Calculated properties

spinel CdIn₂Se₄ (No. 227), +1.6% uniaxial strain along [111] by PET-OMat-S (machine-learned potential) → energy relative to the unstrained cell 1.477 meV/atom, uniaxial stress, positive in tension 1.090 GPa
SrTiO₃ (No. 194), +3.6% biaxial strain in the (0001) plane by rigid-ion Morse (force field) → energy relative to the unstrained cell 29.48 meV/atom, mean in-plane stress, positive in tension 9.787 GPa